At the SevenNet-0 (machine-learned potential) level, a neutral Co-on-Pt antisite defect (Co_{Pt}) (next to 2 Co, 2 Ni and 8 Pt) in orthorhombic Co2Pt6Ni [Fmmm] (27-atom cell, from the pure elements) shows an energy of formation of 0.01 eV. At the r2SCAN+SOC level, a neutral Ta-on-W antisite defect (Ta_{W}) in monoclinic TaW2MoSi8 [C2/m] (36-atom cell, from the pure elements) (remark: doubtful: it includes the strain energy of another functional's geometry) shows an energy of formation of -0.20 eV. According to r2SCAN, a neutral vacancy on the Ge sublattice (V_{Ge}) (next to 3 Ge, 5 Mo and 2 Si) in monoclinic Mo3Ge4Si2 [C2/m] (27-atom cell, from the pure elements) has an energy of formation of 2.08 eV. According to HSE06, the neutral N interstitial (N_{i}) in hexagonal Ni3InSn5 [P6/mmm] (27-atom cell, from the pure elements) (remark: doubtful: it includes the strain energy of another functional's geometry) has an energy of formation of 1.56 eV.